Simulation summary

## Heusler ScNi2Al
r2SCAN meta-GGA results
formation energy: -0.6 eV/atom

## ordered Ge0.375Si0.625 (space group P-4m2, tetragonal), P(Si) (next to 2 Ge and 2 Si), 1 in 20
DFT-LDA results
remark: doubtful: it includes the strain energy of another functional's geometry
substitution energy: 0.2 eV

## MgPt2Zn2Ga2 (space group R-3m, rhombohedral), Pd(Pt), 1 in 8
HSE06 hybrid DFT results
substitution energy: 0.4 eV

## Cs3RhF6 (space group R-3), Ba substituting for Cs (site 1 of 2), 1 in 9
SOGGA11 results
remark: doubtful
substitution energy: -1.0 eV

## WMo2S5Te (space group P3m1, trigonal)
DFT-LDA results
computed gap between filled and empty levels: 0.057 eV

## CsSnSb(11-20) slab (space group P6_3mc, hexagonal), 9.0 Å film
HSE12s results
computed band gap: 0.9 eV

## Mg2ZrO4 (space group I4_1/amd, tetragonal)
HSE06 hybrid DFT results
computed widest gap near the Fermi level: 6.216 eV
computed gap between filled and empty levels: 6.216 eV

## Rb2Pd3S4(010) slab (space group Fddd, orthorhombic), 10.7 Å film
r2SCAN+rVV10 results
remark: doubtful: it includes the strain energy of another functional's geometry
surface energy: 1.0 J/m2

## Li3NbO4(100) slab (space group I4/mmm, tetragonal), 4.1 Å film
HSE06 hybrid DFT results
computed smallest direct gap: 5.386 eV

## Zr3TiIn3Se8 (space group R-3m, rhombohedral), V(Zr)⁰, 30-atom cell
GGA-PBEsol results
mean outward shift of the defect site's first shell of neighbours: -0.135 Å
largest shift of a host atom: 0.637 Å

## Pb7S5SeTe (space group Cm), neutral S vacancy (site 3 of 5), 42-atom cell, from the pure elements
optPBE-vdW results
remark: doubtful: it includes the strain energy of another functional's geometry
formation energy: 2.4 eV

## VP2O7 (space group P1, triclinic), Vac(O)⁰ (site 2 of 4), 40-atom cell
DFT-LDA results
net spin moment of the cell: 4 μB
largest spin moment on one atom: 1.129 μB